According to r2SCAN, orthorhombic ordered Mo<sub>0.5</sub>W<sub>0.5</sub>Ge<sub>2</sub> (Cmmm) (1/1 SL) has an electronic DOS in a window of about ±0.4 eV centered on the Fermi energy of 0.216 states/eV per atom.

At the HSE06 level, AgAuAl2 (Pm) (3 + 3 superlattice) shows an electronic DOS in a window of about ±0.4 eV centered on the Fermi energy of 0.188 states/eV per atom.

According to WC, tetragonal TiTaBi (P4/nmm) (remark: doubtful: the average over energy may be far from the value at the Fermi level itself, and can even change the other way) has an electronic DOS in a window of about ±0.4 eV centered on the Fermi energy of 0.735 states/eV per atom.

At the LDA level, Rh3Pt (I4/mmm) shows an electronic DOS in a window of about ±0.4 eV centered on the Fermi energy of 1.533 states/eV per atom.

At the LDA level, orthorhombic Hf<sub>2</sub>Zr<sub>2</sub>C<sub>3</sub>S (Cmmm) (1/1 SL) shows an electronic DOS in a window of about ±0.4 eV centered on the Fermi energy of 0.274 states/eV per atom.

At the PBEsol level, orthorhombic Co<sub>2</sub>Cu<sub>3</sub>Pd<sub>3</sub> (Pmmn) (2/2 SL) shows an electronic DOS in a window of about ±0.4 eV centered on the Fermi energy of 1.096 states/eV per atom, a spin polarization near the Fermi level of -67.59 % and a maximum local spin moment of 1.921 μ_B.

According to r2SCAN, rhombohedral Hf<sub>2</sub>ZnN (R-3m) has an electronic DOS in a window of about ±0.4 eV centered on the Fermi energy of 0.355 states/eV per atom.

At the rev-vdW-DF2 level, monoclinic CuPtAl<sub>3</sub> (P2/m) (1/1 SL) shows an electronic DOS in a window of about ±0.4 eV centered on the Fermi energy of 0.208 states/eV per atom.

According to r2SCAN, orthorhombic NbCuNi (Imma) (1/1 SL) has an electronic DOS in a window of about ±0.4 eV centered on the Fermi energy of 1.314 states/eV per atom.

According to OFR2, orthorhombic ordered Mo<sub>0.5</sub>W<sub>0.5</sub>Pt<sub>2</sub> (Pmmn) (2/2 SL) has an electronic DOS in a window of about ±0.4 eV centered on the Fermi energy of 0.559 states/eV per atom.

According to PBEsol, rhombohedral Mg<sub>4</sub>Co<sub>2</sub>Zn<sub>3</sub>Cd<sub>3</sub> (R-3m) (1/1 SL) has an electronic DOS in a window of about ±0.4 eV centered on the Fermi energy of 0.528 states/eV per atom, a spin polarization near the Fermi level of -11.94 % and a maximum local spin moment of 0.581 μ_B.

According to vdW-DF-cx, orthorhombic VPd<sub>2</sub> (Immm) has an electronic DOS in a window of about ±0.4 eV centered on the Fermi energy of 0.847 states/eV per atom.

At the PBEsol level, trigonal YHf<sub>2</sub>N<sub>3</sub> (P-3m1) shows an electronic DOS in a window of about ±0.4 eV centered on the Fermi energy of 0.248 states/eV per atom.

At the LDA level, tetragonal Hf<sub>2</sub>CrCd (P4/mmm) shows an electronic DOS in a window of about ±0.4 eV centered on the Fermi energy of 1.020 states/eV per atom.

At the r2SCAN level, WCrNi (Imma) shows an electronic DOS in a window of about ±0.4 eV centered on the Fermi energy of 1.063 states/eV per atom.

At the HSE06 level, Au3InBiSb (Cmme) (2 + 2 superlattice) shows an electronic DOS in a window of about ±0.4 eV centered on the Fermi energy of 0.396 states/eV per atom.

At the HSE06 level, tetragonal Ta<sub>2</sub>WTi (P4/mmm) shows an electronic DOS in a window of about ±0.4 eV centered on the Fermi energy of 1.035 states/eV per atom and a highest zone-center phonon frequency of the computed cell of 229.0 cm^-1.

According to r2SCAN, rhombohedral ZrMnZn<sub>3</sub>Hg (R3m) has an electronic DOS in a window of about ±0.4 eV centered on the Fermi energy of 0.586 states/eV per atom, a spin polarization near the Fermi level of -28.87 % and a maximum local spin moment of 3.810 μ_B.

According to PBEsol, Mn3Fe3Ge2 (Pmmm) (1 + 1 superlattice) (remark: doubtful) has an electronic DOS in a window of about ±0.4 eV centered on the Fermi energy of 0.906 states/eV per atom, a spin polarization near the Fermi level of 36.68 % and a maximum local spin moment of 2.387 μ_B.

At the HSE06 level, tetragonal MoWCoNi (P4/mmm) (2/2 SL) shows an electronic DOS in a window of about ±0.4 eV centered on the Fermi energy of 0.492 states/eV per atom, a spin polarization near the Fermi level of 22.74 % and a maximum local spin moment of 1.721 μ_B.

At the r2SCAN level, vanadium aluminium carbide MAX phase (P6<sub>3</sub>/mmc) shows an electronic DOS in a window of about ±0.4 eV centered on the Fermi energy of 0.538 states/eV per atom.

According to mBEEF, hexagonal Eu<sub>2</sub>Zn<sub>2</sub>SiGe (P-6m2) (1/1 SL) has an electronic DOS in a window of about ±0.4 eV centered on the Fermi energy of 1.858 states/eV per atom, a spin polarization near the Fermi level of 96.52 % and a maximum local spin moment of 6.673 μ_B.

According to HSE06, trigonal ZrNbC (P3m1) (3/3 SL) has an electronic DOS in a window of about ±0.4 eV centered on the Fermi energy of 0.487 states/eV per atom.

At the PBEsol level, tetragonal LaAu<sub>2</sub>Sn<sub>2</sub> (P4/nmm) (remark: doubtful) shows an electronic DOS in a window of about ±0.4 eV centered on the Fermi energy of 0.375 states/eV per atom.